First-principles data

| Crystal | Symmetry | Method | Result |
|---|---|---|---|
| V2Ti2CN | Pm | r2SCAN | density of states within about 0.2 eV of the Fermi energy 0.520 states/eV per atom; direction-averaged Drude plasma frequency 2.841 eV; orientation-averaged ρλ product 16.80 10⁻¹⁶ Ω m² |
| YAgOSe | R-3m | PBEsol | elastic modulus C13 78.23 GPa; elastic modulus C33 145.3 GPa; elastic modulus C44 62.17 GPa; ν_H 0.318; longitudinal wave velocity of the polycrystalline aggregate 4.809 km/s; speed of sound (shear waves, polycrystal) 2.487 km/s |